Computed values

- CsAgCl2 (C2/c): r²SCAN+rVV10 density 4.21 g/cm³, cohesive energy 3.14 eV/atom